Calculated properties

Compound, Symmetry, Method, Result
Zr(SeO3)2, "P21/c, no. 14", r²SCAN, calculated band gap 4.69 eV
Sb8Te3, "R-3m, no. 166", r²SCAN+D4, net magnetic moment μ 0.00 μB/atom
VSe5, "Cmcm, no. 63", r²SCAN+rVV10, average volume per atom 23.9 Å3/atom
PrCoB, "P4/nmm, no. 129", r²SCAN+rVV10, crystallographic density Dx 6.78 g/cm³; ΔE vs. competing phases 7 meV/atom; DOS(EF) 0.57 per eV per atom
(551)-oriented Ba2CoH6 surface, "Fm-3m, no. 225", r²SCAN, surface energy σ 0.57 J m-2
CoNiSi, Pnma, "PBEsol+DMFT at 600 K with a fixed double counting, paramagnetic", gap in the paramagnetic DMFT spectral function 0.0 eV; correlation-induced mass enhancement calculated with DMFT 1.53; DMFT electronic specific heat coefficient per formula unit 9.5 mJ/(mol K²); largest instantaneous local magnetic moment along one axis from DMFT 1.40 μ_B; largest dynamically screened local magnetic moment along a single axis in the paramagnetic phase (DMFT) 0.30 μ_B
Ce3Ni6Ga5, "Immm, no. 71", r²SCAN+DMFT at 600 K with a fixed double counting and no 4f levels on trivalent Ce, magnetic-ion contribution to the states at the poorer edge of the DMFT gap (0 if there is no gap or a wide band sets it) 0.00 %
KCo2Se3, "P21/m, no. 11", r²SCANh, average volume per atom 22.7 Å3/atom